First-principles data

formula  space group  case  method  result
Au  Fm-3m  Ga on Au's site at the intrinsic stacking fault on (111)  r2SCAN (VASP)  relaxation volume far from the fault -1.3 Å3
CH3CH2CH2CH3 adsorbed on Si-terminated ZrSi2(021) (axes c < a < b)  -  -  rev-vdW-DF2  C–C bond length in the adsorbate 1.53 Å